[scalar-relativistic r2SCAN] an isolated pair of neutral Sc and Pd atoms, lowest electronic state found, head-on collision, by centre-of-mass energy (remark: not checked against measurements): minimum approach distance at an energy of 1000 eV = 0.591 Å, minimum approach distance at an energy of 3000 eV = 0.4051 Å
[scalar-relativistic r2SCAN] F–W pair (neutral atoms, isolated), lowest-lying state found, central collision (b = 0), energy in the centre-of-mass frame (remark: not checked against measurements; lacks spin-orbit coupling, which matters here): minimum approach distance at an energy of 1 eV = 1.421 Å, minimum approach distance at an energy of 3 eV = 1.375 Å, minimum approach distance at an energy of 10 eV = 1.264 Å, minimum approach distance at an energy of 30 eV = 1.107 Å, minimum approach distance at an energy of 100 eV = 0.891 Å
[scalar-relativistic CCSD(T)] an isolated pair of neutral Ne and Re atoms, lowest electronic state found, head-on collision, by centre-of-mass energy (remark: not checked against measurements; lacks spin-orbit coupling, which matters here): minimum approach distance at an energy of 1 eV = 2.206 Å, minimum approach distance at an energy of 3 eV = 1.842 Å, minimum approach distance at an energy of 10 eV = 1.505 Å, minimum approach distance at an energy of 30 eV = 1.233 Å, minimum approach distance at an energy of 100 eV = 0.950 Å
[scalar-relativistic ωB97M-V] an isolated pair of neutral Kr and Ir atoms, lowest electronic state found, head-on collision, by centre-of-mass energy (remark: not checked against measurements; lacks spin-orbit coupling, which matters here): minimum approach distance at an energy of 1 eV = 2.150 Å, minimum approach distance at an energy of 3 eV = 1.938 Å, minimum approach distance at an energy of 10 eV = 1.697 Å, minimum approach distance at an energy of 30 eV = 1.453 Å, minimum approach distance at an energy of 100 eV = 1.180 Å
[scalar-relativistic ωB97M-V] O–Sr pair (neutral atoms, isolated), lowest-lying state found, central collision (b = 0), energy in the centre-of-mass frame (remark: not checked against measurements): minimum approach distance at an energy of 1000 eV = 0.4276 Å, minimum approach distance at an energy of 3000 eV = 0.2774 Å
[scalar-relativistic CCSD(T)] Ne–Zr pair (neutral atoms, isolated), lowest-lying state found, central collision (b = 0), energy in the centre-of-mass frame (remark: not checked against measurements): minimum approach distance at an energy of 1 eV = 2.072 Å, minimum approach distance at an energy of 3 eV = 1.763 Å, minimum approach distance at an energy of 10 eV = 1.467 Å, minimum approach distance at an energy of 30 eV = 1.200 Å, minimum approach distance at an energy of 300 eV = 0.681 Å, minimum approach distance at an energy of 1000 eV = 0.4676 Å
[scalar-relativistic MP2] Zr–I pair (neutral atoms, isolated), lowest-lying state found, central collision (b = 0), energy in the centre-of-mass frame (remark: not checked against measurements; less sure, as one determinant describes the pair poorly): minimum approach distance at an energy of 1 eV = 2.050 Å, minimum approach distance at an energy of 3 eV = 1.969 Å, minimum approach distance at an energy of 100 eV = 1.254 Å
[scalar-relativistic MP2] Li–W pair (neutral atoms, isolated), lowest-lying state found, central collision (b = 0), energy in the centre-of-mass frame (remark: not checked against measurements): minimum approach distance at an energy of 300 eV = 0.532 Å, minimum approach distance at an energy of 1000 eV = 0.3483 Å, minimum approach distance at an energy of 3000 eV = 0.2189 Å
[scalar-relativistic r2SCAN] an isolated pair of neutral Si and Tc atoms, lowest electronic state found, head-on collision, by centre-of-mass energy (remark: not checked against measurements; r2SCAN's free Tc atom has a configuration that isn't the lowest in CCSD(T)): minimum approach distance at an energy of 1 eV = 1.655 Å, minimum approach distance at an energy of 3 eV = 1.593 Å, minimum approach distance at an energy of 10 eV = 1.453 Å, minimum approach distance at an energy of 30 eV = 1.252 Å, minimum approach distance at an energy of 100 eV = 1.001 Å
[scalar-relativistic CCSD(T)] F–Sc pair (neutral atoms, isolated), lowest-lying state found, central collision (b = 0), energy in the centre-of-mass frame (remark: not checked against measurements): minimum approach distance at an energy of 1000 eV = 0.3763 Å, minimum approach distance at an energy of 3000 eV = 0.2308 Å
[scalar-relativistic CCSD(T)] Cr–Zn pair (neutral atoms, isolated), lowest-lying state found, central collision (b = 0), energy in the centre-of-mass frame (remark: not checked against measurements): minimum approach distance at an energy of 3000 eV = 0.3699 Å
[scalar-relativistic r2SCAN] Hf–Ir pair (neutral atoms, isolated), lowest-lying state found, central collision (b = 0), energy in the centre-of-mass frame (remark: not checked against measurements): minimum approach distance at an energy of 300 eV = 0.980 Å, minimum approach distance at an energy of 1000 eV = 0.759 Å, minimum approach distance at an energy of 3000 eV = 0.578 Å
[scalar-relativistic CCSD(T)] Ar–La pair (neutral atoms, isolated), lowest-lying state found, central collision (b = 0), energy in the centre-of-mass frame (remark: not checked against measurements; less sure, as one determinant describes the pair poorly): minimum approach distance at an energy of 3 eV = 2.191 Å
[scalar-relativistic MP2] Mg–Ir pair (neutral atoms, isolated), lowest-lying state found, central collision (b = 0), energy in the centre-of-mass frame (remark: not checked against measurements; lacks spin-orbit coupling, which matters here): minimum approach distance at an energy of 10 eV = 1.531 Å, minimum approach distance at an energy of 30 eV = 1.285 Å, minimum approach distance at an energy of 100 eV = 1.016 Å
[scalar-relativistic CCSD(T)] Si–Mn pair (neutral atoms, isolated), lowest-lying state found, central collision (b = 0), energy in the centre-of-mass frame (remark: not checked against measurements): minimum approach distance at an energy of 1 eV = 1.771 Å, minimum approach distance at an energy of 3 eV = 1.636 Å, minimum approach distance at an energy of 10 eV = 1.408 Å, minimum approach distance at an energy of 100 eV = 0.899 Å, minimum approach distance at an energy of 300 eV = 0.675 Å, minimum approach distance at an energy of 1000 eV = 0.4465 Å
[scalar-relativistic Hartree-Fock] Ne–Tc pair (neutral atoms, isolated), lowest-lying state found, central collision (b = 0), energy in the centre-of-mass frame (remark: not checked against measurements): minimum approach distance at an energy of 1 eV = 2.222 Å, minimum approach distance at an energy of 3 eV = 1.831 Å, minimum approach distance at an energy of 10 eV = 1.509 Å, minimum approach distance at an energy of 30 eV = 1.222 Å, minimum approach distance at an energy of 100 eV = 0.916 Å, minimum approach distance at an energy of 300 eV = 0.681 Å
[scalar-relativistic PBE0] Ba–Ta pair (neutral atoms, isolated), lowest-lying state found, central collision (b = 0), energy in the centre-of-mass frame (remark: not checked against measurements; lacks spin-orbit coupling, which matters here): minimum approach distance at an energy of 1 eV = 2.151 Å, minimum approach distance at an energy of 3 eV = 2.016 Å, minimum approach distance at an energy of 10 eV = 1.804 Å, minimum approach distance at an energy of 30 eV = 1.562 Å, minimum approach distance at an energy of 100 eV = 1.272 Å
[scalar-relativistic MP2] Co–Cd pair (neutral atoms, isolated), lowest-lying state found, central collision (b = 0), energy in the centre-of-mass frame (remark: not checked against measurements; less sure, as one determinant describes the pair poorly): minimum approach distance at an energy of 30 eV = 1.373 Å
[scalar-relativistic MP2] Rb–I pair (neutral atoms, isolated), lowest-lying state found, central collision (b = 0), energy in the centre-of-mass frame (remark: not checked against measurements): minimum approach distance at an energy of 1 eV = 2.262 Å, minimum approach distance at an energy of 3 eV = 2.156 Å, minimum approach distance at an energy of 10 eV = 1.926 Å, minimum approach distance at an energy of 30 eV = 1.613 Å, minimum approach distance at an energy of 100 eV = 1.261 Å, minimum approach distance at an energy of 300 eV = 0.960 Å
[scalar-relativistic LDA] Ti–In pair (neutral atoms, isolated), lowest-lying state found, central collision (b = 0), energy in the centre-of-mass frame (remark: not checked against measurements): minimum approach distance at an energy of 1000 eV = 0.603 Å, minimum approach distance at an energy of 3000 eV = 0.4171 Å
[scalar-relativistic Hartree-Fock] Sc–Re pair (neutral atoms, isolated), lowest-lying state found, central collision (b = 0), energy in the centre-of-mass frame (remark: not checked against measurements): minimum approach distance at an energy of 300 eV = 0.846 Å, minimum approach distance at an energy of 1000 eV = 0.622 Å, minimum approach distance at an energy of 3000 eV = 0.4427 Å
[scalar-relativistic MP2] Ne–Ir pair (neutral atoms, isolated), lowest-lying state found, central collision (b = 0), energy in the centre-of-mass frame (remark: not checked against measurements): minimum approach distance at an energy of 300 eV = 0.731 Å, minimum approach distance at an energy of 1000 eV = 0.520 Å, minimum approach distance at an energy of 3000 eV = 0.3561 Å
[scalar-relativistic MP2] Zn–As pair (neutral atoms, isolated), lowest-lying state found, central collision (b = 0), energy in the centre-of-mass frame (remark: not checked against measurements): minimum approach distance at an energy of 1 eV = 1.993 Å, minimum approach distance at an energy of 3 eV = 1.751 Å, minimum approach distance at an energy of 10 eV = 1.505 Å, minimum approach distance at an energy of 30 eV = 1.263 Å, minimum approach distance at an energy of 100 eV = 1.004 Å, minimum approach distance at an energy of 300 eV = 0.798 Å
[scalar-relativistic LDA] Ti–Ta pair (neutral atoms, isolated), lowest-lying state found, central collision (b = 0), energy in the centre-of-mass frame (remark: not checked against measurements; lacks spin-orbit coupling, which matters here): minimum approach distance at an energy of 1 eV = 1.557 Å, minimum approach distance at an energy of 3 eV = 1.516 Å, minimum approach distance at an energy of 10 eV = 1.412 Å, minimum approach distance at an energy of 30 eV = 1.258 Å, minimum approach distance at an energy of 100 eV = 1.040 Å